Calculated properties

We ran DFT (r2SCAN) on Ge at the Σ7 [-111] symmetric tilt boundary with a (321) boundary plane in bcc Mo (replacing Mo at the most open boundary site, coverage of one solute atom per 0.93 nm²) (remark: this method missed its lab check) and found that its solute segregation energy, referenced to a substitutional site in bulk Mo (negative values favour segregation) is -0.27 eV.
We ran hybrid DFT (HSE06) on F on O's site next to Zr on Sc's site in cubic Sc2O3 [Ia-3] (in its lowest form at each charge) (remark: not checked against measurements) and found that its relaxation volume of the defect with charge -1, electron chemical potential at the VBM is 9.9 Å³ and its relaxation volume in charge state -1 with the Fermi level at the conduction band minimum is 8.6 Å³.
We ran B2GP-PLYP-D3(BJ)//ωB97X-D3(BJ) on the gas-phase dissociative ionization e⁻ + SbH(tBu)2 → SbH(tBu) + tBu⁺ + 2 e⁻ (remark: not checked against measurements) and found that its thermochemical threshold at 0 K is 8.73 eV.
We ran DD-RSH-CAM on Rh_Hf in ordered Hf0.5Zr0.5O2 [P21, No. 4] (chemically ordered alloy) and found that its shortest Rh–O separation, defect charge -3 is 2.00 Å, its displacement of Rh from the lattice site in charge state -3 is 0.97 Å, its shortest Rh–O separation, defect charge -5 is 2.02 Å and its displacement of Rh from the lattice site in charge state -5 is 1.28 Å.
When the aqueous cleavage of the Si-Si bond of Si(OH)-Si at a corner of a ten-atom cage cut from silicon and capped with H, as on a (111) face (a cluster model of silicon) by water (helped by NH3) (1 M etchant, +3 explicit H2O, direct reaction, no adduct formed) is calculated with r²SCAN-D4/SMD//B3LYP-D4 (remark: this method missed its lab check), the Gibbs free energy of the reactant complex relative to the separated reactants at 25 °C is 3.1 kJ/mol, the Gibbs free energy of TS1 (Si–O formation, Si–Si cleavage and H transfer) relative to the separated reactants at 25 °C is 50.3 kJ/mol, the Gibbs free energy of the intermediate (bond cleaved, new group on the central atom) relative to the separated reactants at 25 °C is 42.9 kJ/mol, the relative Gibbs energy of TS2 (hydrogen transfer, 25 °C, separated reactants as zero) is 36.8 kJ/mol and the G(product complex) − G(separated reactants) at 25 °C is -55.4 kJ/mol.
When HN(CH3)2 adsorbed on Ni/Si-terminated NiSi(010) (axes b < a < c) is calculated with detailed balance with unit sticking on optB88-vdW//rev-vdW-DF2 (remark: the same calculation in rev-vdW-DF2 missed its lab check on binding energies), the lg(k_des/s⁻¹) at T = 200 °C is 2.8, the lg(k_des/s⁻¹) at T = 300 °C is 5.3 and the lg(k_des/s⁻¹) at T = 400 °C is 7.0.
When 2H-WSe2 (P63/mmc) substitutionally doped with sulfur to 6.7×10²⁰ cm⁻³ (2.08% of the selenium sites) (bulk layered compound, periodic impurities in the neutral charge state, lattice vectors from r2SCAN+rVV10 before doping, SOC off) is calculated with LAK on r²SCAN+rVV10 geometries (remark: not checked against measurements), the theoretical E_g (undoped host) is 1.201 eV and the theoretical minimum filled-to-empty band gap E_gap of the doped material across the Brillouin-zone sampling points is 1.200 eV.
We ran rev-vdW-DF2 on a parallel bilayer of GaSe sliding from AbbA BccB to AbbA CaaC stacking (at -2% biaxial strain, sites lettered from the bottom, anions in capitals) (remark: not checked against measurements; sensitive to the choice of valence shells) and found that its interlayer binding energy is 15.76 meV Å⁻², its potential energy barrier for sliding one layer over the other is 12.82 meV per unit cell, its activation energy per unit area for layer sliding is 1.077 meV Å⁻² and its maximum interlayer shear stress is 254 MPa.
We ran HSE06 (partly with r²SCAN force constants) + T-matrix and Boltzmann transport on La_In in InAs (indium arsenide) (uncharged) (remark: the same calculation in r2SCAN missed its lab check; from a small supercell, whose images affect the defect strongly) and found that its threshold defect concentration (10% decrease in lattice thermal conductivity κ_lat, 300 K) is 1.7e+18 per cm³ and its threshold defect concentration (50% decrease in lattice thermal conductivity κ_lat, 300 K) is 5.1e+19 per cm³.
When the Mn_Ga–v_N center in GaN (gallium nitride) (lowest formation energy configuration for each q) is calculated with hybrid DFT (HSE06) (remark: a charge isn't stable at this strain; not checked against measurements), the change in defect formation energy at +1.5% volumetric strain under hydrostatic deformation, charge state -1, Fermi level at the VBM is 16 meV and the formation energy at +2% (001) biaxial strain relative to the unstrained crystal, charge state -1, Fermi level at the valence band maximum is -97 meV.
When an O atom (bonded to 3 In and 1 Zn; 3.46 Å from the defect) at interstitial H (charge -1; as a hydroxyl; nearest metals Zn at 2.5 Å, Zn at 2.6 Å, In at 2.8 Å, Ga at 3.0 Å and In at 3.2 Å) in a-InGaZnO (In:Ga:Zn = 2:1:3) is calculated with DFT (r2SCAN) (remark: such values missed their lab check; a learned potential made the glass; it may ionize in a larger cell; metals trap two of the electrons, and in HSE06 such forms are almost never as stable as charge +1; includes a lasting rearrangement of the glass), the electric quadrupole coupling constant C_Q of the O-17 nucleus is 2.27 MHz and the asymmetry η_Q of the quadrupole coupling tensor is 0.87.
When an ordered monolayer of the carboxylic acid C7HF5O2 (R-COOH → RCOO* + ½ H2, R = pentafluorophenyl) on bare (110) surface of RuAl (Γ = 2.66 molecules nm⁻², 1/cell) is calculated with BEEF-vdW on rev-vdW-DF2 geometries (remark: this kind of calculation missed its lab check; r2SCAN+rVV10's magnetism here may be an artefact; such changes were mostly too negative), the work function change upon coating is 0.41 eV.
We ran transition-state theory on RPBE with r²SCAN+rVV10's prefactor on a single Al atom adsorbed on Cu(110) at a biaxial strain of −3% (remark: not checked against measurements; the adatom is metastable, as it's lower once it enters or rearranges the surface) and found that its Γ_hop per path in the second easiest direction at 25 °C is 6.5e-06 s⁻¹, its Γ_hop per path in the second easiest direction at 100 °C is 0.027 s⁻¹, its Γ_hop per path in the second easiest direction at 250 °C is 380 s⁻¹ and its Γ_hop per path in the second easiest direction at 400 °C is 74000 s⁻¹.
When an In atom (bonded to 6 O at 2.08 to 2.46 Å) in a-InGaZnO (In:Ga:Zn = 10:1:1) (pristine, quenched model 7) is calculated with r²SCAN with semicore states (remark: such values missed their lab check, which had only other elements; a learned potential made the glass), the ¹¹⁵In quadrupole coupling C_Q (eQV_zz/h) is -248 MHz.
When the etch step (*Br)(*P)GaBr2 → the surface without it + GaBr3(g) (GaBr3 leaving; once the site has reacted with 3 Br2) on clean (110) surface of GaP (1.25 nm² supercell) is calculated with ωB97M-V//r²SCAN+rVV10 (remark: not checked against measurements), the reaction energy including product desorption is 1.16 eV.
We ran PBE0-D3(BJ)/SMD//B3LYP-D4 on the aqueous cleavage of the Si-N bond of Si(NH2)3-NH2 (a cluster model of silicon nitride) by H3PO4 (4 further explicit waters, etchant at 1 mol/L, associative path) (remark: this method missed its lab check) and found that its Gibbs free energy of the reactant complex relative to the separated reactants at 25 °C is -22.4 kJ/mol, its ΔG‡(TS1) vs. separated reactants (Si–O formation, 25 °C) is 1.9 kJ/mol, its relative Gibbs energy of intermediate 1 (adduct, 25 °C, separated reactants = 0) is -33.0 kJ/mol, its Gibbs free energy of TS2 (3 H transfers) relative to the separated reactants at 25 °C is -34.2 kJ/mol, its ΔG(separated reactants → adduct Int2) at 25 °C is -84.8 kJ/mol and its Gibbs energy of the third reaction intermediate (adduct) minus the summed Gibbs energies of the individual reactants at 25 °C is -76.9 kJ/mol.
We ran DFT (r2SCAN) on interstitial H near the interface of Al2O3 on Ge(001) (2.2 Å into the amorphous Al2O3 from interface 2, the lower (001) face of Ge against Al2O3, bonded to 1 O at charge +1, bonded to 1 O at charge -1) (remark: one site in one model; one charge is only metastable; the H stays a proton, with its electrons on the stack's own atoms; the same calculation in HSE06 missed its lab check) and found that its E(+1/0) − E_V, with E_V of Ge is 0.83 eV, its E(+1/-1) − E_V, with E_V of Ge is 0.41 eV and its E(0/-1) − E_V, with E_V of Ge is -0.01 eV.
We ran DFT (r2SCAN) on a free-standing (100) slab, 1.22 nm thick, of cubic PtAl intermetallic [P213, No. 198] (Al/Pt-terminated 10-layer film, both faces cut 0.92 Å above the next Al/Pt layer, one-sided ordered F adsorption of 4.2 atoms/nm² on top, at 300 K, current along the less conducting of the in-plane <100> axes, by atomic-sphere projection) and found that its ballistic conductance projected onto layer 6 from the top (Al + Pt), normalized to the total is 7.8 %, its ballistic conductance projected onto layer 7 from the top (Al + Pt), normalized to the total is 9.0 %, its ballistic conductance projected onto layer 8 from the top (Al + Pt), normalized to the total is 8.0 %, its ballistic conductance projected onto layer 9 from the top (Al + Pt), normalized to the total is 12.1 % and its ballistic conductance projected onto layer 10 from the top (Al + Pt), normalized to the total is 11.5 %.
We ran r²SCAN on r²SCAN+rVV10 geometries on a Ti atom (in Cl3Ti; bonded to 3 Cl, and to 2 Ge of the surface) of the adsorbed product of the step TiCl4 → TiCl3* + Cl* on pristine p(2×2)-reconstructed Ge(100) with buckled dimers (0.78 nm⁻² coverage) (remark: the product may have lower forms; less sure, as electrons probably drifted into a level that the hole pulls down) and found that its Bader charge on Ti in the core-hole state, including the charge of the hole is 1.39 e and its adsorbate's uptake of Bader electrons in response to core ionisation (overstates the charge transfer) is 0.94.
When the Al_Zr–H_i center in monoclinic ZrO2 (charge +1, spin 1/2, about C1 symmetry, nucleus: Al with 6 O at 1.88 to 2.17 Å, part of the defect, 2.95 Å from the atom with the most spin) is calculated with hybrid DFT (HSE06) (remark: a lower, rearranged state exists; the isotropic part lacks core polarization), the isotropic hyperfine parameter a for ²⁷Al is -1.44 MHz and the ²⁷Al dipolar hyperfine coupling b (A_∥ = a_iso + 2b) is 0.55 MHz.
We ran r²SCAN+rVV10//rev-vdW-DF2 on the reaction Ti(N(CH3)2)2Cl2* → Ti(N(CH3)2)Cl2* + N(CH3)2* on Al-terminated Al3Ti(110) precovered with 17.1 H per nm² (1.4 nm² cell) (remark: the same calculation in rev-vdW-DF2 missed its lab check on clean surfaces' barriers; the layer rearranges into a higher form than its reference, and a lower one may exist; the search may have missed a lower arrangement of the layer) and found that its reaction barrier measured from the adsorbed reactant is 0.68 eV, its saddle-point energy with respect to the gaseous reactant is -0.86 eV and its change in transition-state energy from the clean surface, with both energies relative to the gas is 0.74 eV.
When an In atom (bonded to 6 O; 3.63 Å from the defect) at interstitial H (charge +1; as a hydroxyl; nearest metals In at 2.5 Å, In at 2.6 Å, Ga at 2.6 Å, In at 3.0 Å and In at 3.3 Å) in non-crystalline In-Ga oxide of metal composition In:Ga = 2:1 is calculated with HSE06 on r²SCAN geometries (remark: such values missed their lab check, which had only other elements; a learned potential made the glass), the ¹¹⁵In quadrupole coupling C_Q (eQV_zz/h) is -206 MHz.
We ran DFT (r2SCAN) on Ti_Si in orthorhombic Ni2Si (nickel silicide) [Pnma, No. 62] and found that its net Bader charge of titanium is 1.42 e, its Ti magnetic moment is 0 μB, its relaxation volume is 4.2 Å³, its shortest Ti-Ni interatomic distance is 2.38 Å and its shortest Ti-Si interatomic distance is 2.96 Å.
We ran hybrid DFT (HSE06) on Sn on Y's site in cubic Y2O3 [Ia-3] (charge -2, spin 1/2, on the Y site with 6 O at a mean 2.28 Å, about C3 symmetry, nucleus: O with 4 Y at 2.25 to 2.29 Å, 3.83 Å from the atom with the most spin, mean of 3 alike) (remark: this charge is never the stable one) and found that its p-orbital spin population in the atom's PAW sphere is 0.011 electrons.